Calculated properties

DFT-r2SCAN gives VNi3Zn2 [P4/mmm] an average Bader volume per V atom of 10.1 Å3, an average Bader volume per Ni atom of 12.4 Å3 and an average Bader volume per Zn atom of 11.2 Å3. DFT-r2SCAN predicts that MoFe4Al3 [P4/mmm] has an average Bader volume per Mo atom of 15.8 Å3, an average Bader volume per Fe atom of 16.0 Å3 and an average Bader volume per Al atom of 7.6 Å3. r2SCAN+U gives ordered PuBr0.5Cl2.5 [Pm] an average Bader volume per Pu atom of 19.5 Å3, an average Bader volume per Br atom of 31.8 Å3 and an average Bader volume per Cl atom of 26.6 Å3. r2SCAN+rVV10 predicts that C2H6ClN3OS [P2_1/c] has an average Bader volume per C atom of 7.8 Å3, an average Bader volume per H atom of 3.0 Å3, an average Bader volume per O atom of 18.7 Å3, an average Bader volume per N atom of 14.0 Å3, an average Bader volume per S atom of 22.1 Å3 and an average Bader volume per Cl atom of 32.7 Å3. DFT-r2SCAN gives K2ZnAt4O12·2H2O [C2] an average Bader volume per K atom of 18.3 Å3, an average Bader volume per Zn atom of 9.0 Å3, an average Bader volume per At atom of 16.8 Å3, an average Bader volume per O atom of 15.3 Å3 and an average Bader volume per H atom of 1.3 Å3. r2SCAN+U gives RbCeScCl6 [C2/c] an average Bader volume per Rb atom of 29.4 Å3, an average Bader volume per Ce atom of 21.5 Å3, an average Bader volume per Sc atom of 11.2 Å3 and an average Bader volume per Cl atom of 35.3 Å3. DFT-r2SCAN gives YMgGa [P6_3/mmc] an average Bader volume per Y atom of 17.7 Å3, an average Bader volume per Mg atom of 9.0 Å3 and an average Bader volume per Ga atom of 39.4 Å3. DFT-r2SCAN predicts that FeNi4 [I4/m] has an average Bader volume per Fe atom of 10.1 Å3 and an average Bader volume per Ni atom of 10.9 Å3.